Calculated properties

| Crystal | Symmetry | System | experiment | Functional | Result |
|---|---|---|---|---|---|
| Na2O2 | P-62m, no. 189 | - | density 2.61 g/cm³ | r²SCAN | mass density 2.67 g/cm³; cohesive energy 3.16 eV per atom |
| PbGe2I6 | P-31m | - | - | r2SCAN+rVV10 | mass density 5.41 g/cm³; E_hull (compound itself excluded from the hull) 9 meV/atom; cohesive energy 2.66 eV per atom |
| TaS5 | P21/m, no. 11 | - | - | r2SCAN+D4 | mass density 4.37 g/cm³; E_hull (compound itself excluded from the hull) 101 meV/atom; DOS at E_F 0.27 per eV per atom |
| Ta2Hf2SiC3 | R3m, no. 160 | spin-restricted | - | r²SCAN | mass density 12.30 g/cm³; cohesive energy 7.76 eV per atom; DOS at E_F 0.401 per eV per atom |
| Al2Nb3HfC2 | P63/mmc, no. 194 | - | - | r²SCAN | mass density 7.42 g/cm³; E_hull (compound itself excluded from the hull) 46 meV/atom; cohesive energy 6.65 eV per atom; DOS at E_F 0.31 per eV per atom |
| BiSc2Te | Pbcm, no. 57 | - | - | GGA-PBEsol | mass density 6.88 g/cm³; E_hull (compound itself excluded from the hull) -11 meV/atom; DOS at E_F 0.55 per eV per atom |
| G-phase Al16Co7Hf6 | - | - | - | r2SCAN+rVV10 | mass density 7.55 g/cm³; E_hull (compound itself excluded from the hull) -8 meV/atom; cohesive energy 5.19 eV per atom; DOS at E_F 0.56 per eV per atom |
| MgCu2GeTe4 | I-42m, no. 121 | - | - | r²SCAN | mass density 5.36 g/cm³; E_hull (compound itself excluded from the hull) 28 meV/atom; cohesive energy 3.14 eV per atom |
| Ga2Sr3O6 | P21, no. 4 | - | - | r²SCAN | mass density 4.66 g/cm³; E_hull (compound itself excluded from the hull) 48 meV/atom; cohesive energy 5.15 eV per atom |
| Rh3CeB | Pm-3m, no. 221 | - | - | r2SCAN+rVV10 | mass density 10.35 g/cm³; E_hull (compound itself excluded from the hull) 3 meV/atom; cohesive energy 6.41 eV per atom; DOS at E_F 0.75 per eV per atom |
| BiPm15Se8O48 | P1, no. 1 | - | - | r²SCAN | mass density 6.70 g/cm³; E_hull (compound itself excluded from the hull) 52 meV/atom |
| wurtzite-derived Mg2SbN3 | - | - | - | r²SCAN | mass density 4.36 g/cm³; E_hull (compound itself excluded from the hull) -8 meV/atom; cohesive energy 3.91 eV per atom |
| Sc3Hf3N5 | Cm | - | - | r²SCAN | mass density 8.89 g/cm³; E_hull (compound itself excluded from the hull) 49 meV/atom; cohesive energy 6.95 eV per atom; DOS at E_F 0.31 per eV per atom |
| ZrAuIn | F-43m | - | - | r²SCAN | mass density 9.90 g/cm³; E_hull (compound itself excluded from the hull) -73 meV/atom; cohesive energy 4.44 eV per atom |
| NiFeV6 | Pm-3, no. 200 | - | - | r²SCAN | mass density 7.01 g/cm³; E_hull (compound itself excluded from the hull) 0 meV/atom; cohesive energy 4.80 eV per atom; DOS at E_F 0.69 per eV per atom |
| Cs2NaGaP2 | Ibam | - | Cs2NaGaP2 (phase not stated): density 4.01 g/cm³ (orthorhombic, X-ray density) | r²SCAN | mass density 3.95 g/cm³; E_hull (compound itself excluded from the hull) -33 meV/atom; cohesive energy 2.61 eV per atom |